{"formula": "Cs4H2FBr", "sg": "Pmmm", "xc": "PET-MAD-S 1.6 (machine-learned potential)", "remark": "doubtful: the cell and its end members may not have kept one structure", "excess enthalpy over a mechanical mixture of Pmmm Cs4H3Br and Pmmm Cs4F3Br [meV atom⁻¹]": -11.46}
{"formula": "(10-10) Mn2Fe3Al4 surface", "sg": "P-3m1", "case": "slab thickness = 7.1 Å", "xc": "PBEsol+SOC", "surface formation energy [J/m2]": 2.3}
{"formula": "(100) Ta6CrRu surface", "sg": "I4/mmm", "case": "slab thickness = 8.9 Å", "xc": "r2SCAN+rVV10", "DOS near E_F (about ±0.2 eV) [states/eV per atom]": 0.918}
{"formula": "Sc2Rh5B2Ge", "sg": "P4/mbm", "case": "titanium substitutional on scandium, 1 of 8 replaced", "xc": "r2SCAN", "cell parameter a [Å]": 9.112, "length of lattice vector c [Å]": 3.149, "mean distance between the dopant and its 17 nearest neighbours [Å]": 2.895, "relative variation of the volume per atom [%]": -0.490}
{"formula": "Y2Co2Zn", "sg": "P4/mbm", "case": "silver substitutional on zinc, 1 of 6 replaced", "xc": "HSEsol", "DOS near E_F (about ±0.4 eV) [states/eV per atom]": 0.534}
{"formula": "Bi3Sb3S4Te5", "sg": "P1", "case": "sheet, 1 layer", "xc": "r2SCAN+D3(BJ)", "formation energy [eV atom⁻¹]": -0.2}
{"formula": "SrAs2Se2S2", "sg": "P1", "xc": "r2SCAN", "formation energy [eV atom⁻¹]": -0.8}
{"formula": "Ba3Sc2ZrO9", "sg": "P-3m1", "case": "Lu substituting for Sc, 1 in 4", "xc": "PBEsol", "DOS near E_F (about ±0.4 eV) [states/eV per atom]": 0.831}
{"formula": "(100) Y2Ag2Sn surface", "sg": "P4/mbm", "case": "slab thickness = 11.4 Å", "xc": "r2SCAN", "surface formation energy [J/m2]": 1.1}
{"formula": "Ba3Mg4La", "sg": "P4/mmm", "xc": "optB88-vdW", "DOS near E_F (about ±0.2 eV) [states/eV per atom]": 0.832}
{"formula": "Ba3FeNb2O9", "sg": "P-3m1", "case": "Mo substituting for Nb, 1 in 6", "xc": "r2SCAN", "remark": "doubtful", "DOS near E_F (about ±0.4 eV) [states/eV per atom]": 0.136, "spin polarization near the Fermi level [%]": -99.40, "total spin magnetic moment of the cell [μ_B]": 11, "highest spin magnetic moment among all atomic sites [μ_B]": 3.769}
{"formula": "(010) La3Co2Ge4 surface", "sg": "C2/m", "case": "slab thickness = 8.3 Å", "xc": "r2SCAN", "remark": "doubtful: it includes the strain energy of another functional's geometry", "surface formation energy [J/m2]": 1.3}
{"formula": "Sb2SnSe5", "sg": "P1", "xc": "MS-B86bl", "remark": "doubtful: it includes the strain energy of another functional's geometry", "formation energy [eV atom⁻¹]": -0.2}
{"formula": "fergusonite YNbO4", "case": "zinc substitutional on niobium, 1 of 4 replaced", "xc": "HSE06", "theoretical maximum gap around the Fermi energy [eV]": 2.678, "theoretical electronic gap between occupied and empty levels [eV]": 0.612, "total spin magnetic moment of the cell [μ_B]": 3, "highest spin magnetic moment among all atomic sites [μ_B]": 0.846, "expt.": "undoped YNbO4 (C2/c): optical gap 4.3 eV (luminescence excitation spectrum)"}
{"formula": "Rb2Cd2SSe2", "sg": "C2/m", "case": "neutral cadmium monovacancy, 28-site supercell", "xc": "r2SCAN", "average displacement of first-nearest-neighbor atoms away from the defect site [Å]": 0.100, "largest displacement magnitude among host-lattice atoms [Å]": 0.353}
{"formula": "(100) YSc2N3 surface", "sg": "Pmmn", "case": "slab thickness = 8.1 Å", "xc": "PET-OMAD-S (machine-learned potential)", "surface formation energy [J/m2]": 2.7}